First-principles data

formula & symmetry & case & method & remark & result \\
\hline
BaZnVO4 & I4mm, tetragonal & at 5 GPa & DFT-LDA & - & near-Fermi-level density of states (DOS, window half-width ≈ 0.2 eV) 0.386 states/eV per atom \\
Ni2GaBi & Pmn21 & -0.75% uniaxial strain along [001] & PW91 & - & near-Fermi-level density of states (DOS, window half-width ≈ 0.2 eV) 0.609 states/eV per atom \\
MgCu3S4 & P4mm & at 12 GPa & PBE+D3(BJ) & - & near-Fermi-level density of states (DOS, window half-width ≈ 0.2 eV) 0.315 states/eV per atom \\
Si2GeSn & R3m, rhombohedral & - & DFT (PBE) & - & near-Fermi-level density of states (DOS, window half-width ≈ 0.2 eV) 0.041 states/eV per atom \\
AuAlSe2 & P3m1, trigonal & - & DFT (PBE) & - & near-Fermi-level density of states (DOS, window half-width ≈ 0.2 eV) 0.250 states/eV per atom; Fermi-surface average of vF 2.580 10⁵ m/s \\
Hg2SSe & P4/mmm, tetragonal & - & r2SCAN+SOC & - & near-Fermi-level density of states (DOS, window half-width ≈ 0.2 eV) 0.453 states/eV per atom; Fermi-surface average of vF 5.091 10⁵ m/s \\
K2WCl6 (potassium hexachlorotungstate(IV)) & Fm-3m, cubic & -1% biaxial strain in the (001) plane & r2SCAN meta-GGA & - & near-Fermi-level density of states (DOS, window half-width ≈ 0.2 eV) 1.137 states/eV per atom; E_strain 0.556 meV/atom; average in-plane stress (tensile positive) -0.272 GPa \\
TaW4CN4 & P-6m2, hexagonal & +3% biaxial strain in the (0001) plane & DFT (PBE) & doubtful: the k-mesh, or the interpolation on it, may be too coarse & near-Fermi-level density of states (DOS, window half-width ≈ 0.2 eV) 0.419 states/eV per atom \\
In2GaTe2Se & P3m1 & -1.5% biaxial strain in the (0001) plane & DFT (PBEsol) & - & near-Fermi-level density of states (DOS, window half-width ≈ 0.2 eV) 0.395 states/eV per atom; average in-plane stress (tensile positive) -0.926 GPa \\
PbTiTe3 & R3m, rhombohedral & - & DFT-LDA & - & near-Fermi-level density of states (DOS, window half-width ≈ 0.2 eV) 0.487 states/eV per atom \\
L12 TiZn3 & - & - & DFT (PBE) & - & near-Fermi-level density of states (DOS, window half-width ≈ 0.2 eV) 0.771 states/eV per atom; Fermi-surface average of vF 3.647 10⁵ m/s; Voigt–Reuss–Hill shear modulus 54.13 GPa; VRH Young's modulus 139.0 GPa; C11 142.0 GPa; C12 90.01 GPa \\
ZnSiSb2 & P4/mmm, tetragonal & - & PBE+SOC & - & near-Fermi-level density of states (DOS, window half-width ≈ 0.2 eV) 0.454 states/eV per atom \\
KTaSe3 & Pm-3m, cubic & - & revTPSS & - & near-Fermi-level density of states (DOS, window half-width ≈ 0.2 eV) 0.410 states/eV per atom \\
VPtTe4 & P2/m, monoclinic & - & DFT-LDA & - & near-Fermi-level density of states (DOS, window half-width ≈ 0.2 eV) 0.661 states/eV per atom; spin polarization near the Fermi level 52.45 %; maximum atom-resolved spin moment 1.585 μ_B \\
stannite copper manganese tin selenide & - & - & r2SCAN meta-GGA & - & near-Fermi-level density of states (DOS, window half-width ≈ 0.2 eV) 0.034 states/eV per atom; spin polarization near the Fermi level 19.44 %; maximum atom-resolved spin moment 4.347 μ_B \\
HfZr & P-6m2, hexagonal & +2% biaxial strain in the (0001) plane, other dimensions held & revPBE & - & near-Fermi-level density of states (DOS, window half-width ≈ 0.2 eV) 0.913 states/eV per atom; Fermi-surface average of vF 3.245 10⁵ m/s; E_strain 11.90 meV/atom; average in-plane stress (tensile positive) 4.143 GPa \\
ZrTiPb2 & Pmma, orthorhombic & - & revPBE+SOC & - & near-Fermi-level density of states (DOS, window half-width ≈ 0.2 eV) 0.500 states/eV per atom \\
Zn2SSe & R-3m, rhombohedral & - & DFT (PBE) & - & near-Fermi-level density of states (DOS, window half-width ≈ 0.2 eV) 0.189 states/eV per atom \\
SnGe & P-6m2, hexagonal & +3% biaxial strain in the (11-20) plane & LAK & - & near-Fermi-level density of states (DOS, window half-width ≈ 0.2 eV) 0.018 states/eV per atom \\
MoPt & P4/mmm, tetragonal & on the lattice of CoPt & DFT (PBEsol) & - & near-Fermi-level density of states (DOS, window half-width ≈ 0.2 eV) 1.088 states/eV per atom; Fermi-surface average of vF 4.283 10⁵ m/s \\
AlB2-type TiB2 & P6/mmm & - & WC & - & near-Fermi-level density of states (DOS, window half-width ≈ 0.2 eV) 0.131 states/eV per atom \\
L10 NiCu & - & -0.8% biaxial strain in the (001) plane & r2SCAN meta-GGA & doubtful & near-Fermi-level density of states (DOS, window half-width ≈ 0.2 eV) 1.014 states/eV per atom \\
HfNbRe2 & C2/m, monoclinic & - & DFT (PBE) & - & near-Fermi-level density of states (DOS, window half-width ≈ 0.2 eV) 0.539 states/eV per atom; Fermi-surface average of vF 5.996 10⁵ m/s \\
Mn3BN3 & P4/mmm, tetragonal & - & r2SCAN meta-GGA & - & near-Fermi-level density of states (DOS, window half-width ≈ 0.2 eV) 0.318 states/eV per atom; spin polarization near the Fermi level 50.41 %; maximum atom-resolved spin moment 3.749 μ_B \\
Ti2CoAl3 & P4mm & at 7.5 GPa & r2SCAN meta-GGA & - & near-Fermi-level density of states (DOS, window half-width ≈ 0.2 eV) 0.694 states/eV per atom \\
Ni3Si5Bi & P3m1 & - & DFT-LDA & - & near-Fermi-level density of states (DOS, window half-width ≈ 0.2 eV) 0.258 states/eV per atom \\
SnReSe4 & P-3m1, trigonal & - & rev-vdW-DF2 & - & near-Fermi-level density of states (DOS, window half-width ≈ 0.2 eV) 0.467 states/eV per atom; spin polarization near the Fermi level 50.74 %; maximum atom-resolved spin moment 0.870 μ_B \\
Ba3C & P63/mcm & on the lattice of Ba3N & AM05 & - & near-Fermi-level density of states (DOS, window half-width ≈ 0.2 eV) 0.730 states/eV per atom \\
ScVBr6 & P-31m & -2% uniaxial strain along [1-100] & rVV10 & - & near-Fermi-level density of states (DOS, window half-width ≈ 0.2 eV) 0.729 states/eV per atom; spin polarization near the Fermi level 100 %; maximum atom-resolved spin moment 1.824 μ_B; E_strain 1.003 meV/atom; uniaxial stress (+ tensile, − compressive) -0.555 GPa \\
RuCoNi & P2_1/m, monoclinic & +1% biaxial strain in the (100) plane & DFT (PBE) & - & near-Fermi-level density of states (DOS, window half-width ≈ 0.2 eV) 1.445 states/eV per atom; spin polarization near the Fermi level -16.60 %; maximum atom-resolved spin moment 1.134 μ_B \\
LaZnGa & P-6m2 & - & rSCAN & - & near-Fermi-level density of states (DOS, window half-width ≈ 0.2 eV) 0.841 states/eV per atom; Fermi-surface average of vF 3.491 10⁵ m/s \\
TaWMoRu & F-43m & - & DFT (PBEsol) & - & near-Fermi-level density of states (DOS, window half-width ≈ 0.2 eV) 0.770 states/eV per atom; Fermi-surface average of vF 3.962 10⁵ m/s; Voigt–Reuss–Hill shear modulus 122.0 GPa; VRH Young's modulus 320.4 GPa; C11 453.4 GPa; C12 203.3 GPa \\